DFT results

gas-phase ion-pair formation e⁻ + CoCl(tmeda) → CoCl⁻ + tmeda⁺ + e⁻, tmeda: tetramethylethylenediamine / ωB97M-V//ωB97X-D3(BJ) (remark: not checked against measurements) / E_th (thermochemical, 0 K): 7.97 eV
Br⁺ fragment ion production via e⁻ + NiBr2 → NiBr + Br⁺ + 2e⁻ in the gas phase / CCSD(T)//ωB97X-D3(BJ) (remark: not checked against measurements) / E_th (thermochemical, 0 K): 14.86 eV